DFT results

ordered Ga$_{0.625}$Al$_{0.375}$Se$_{0.5}$S$_{0.5}$ in P3m1, neutral Al$_\text{Ga}$ center (site 2 of 5), 48-atom supercell, referenced to the pure elements / r2SCAN+D3(BJ) / defect formation energy: -0.32 eV
molybdenum ruthenium iridium oxide MoRuIrO$_6$ in P3m1 / optB88-vdW / net magnetic moment μ: 0.21 μ_B/atom
lithium aluminum tin selenide LiAlSnSe$_4$ in Imma / vdW-DF-cx / computed energy band gap: 0.23 eV
strontium nitride hydride (11$\bar{2}$0) in R$\bar{3}$m, 13.2-Å-thick slab / HSE06 / vertical distance between the film's topmost and bottommost nuclei: 11.23 angstrom / shortest interatomic distance: 2.398 angstrom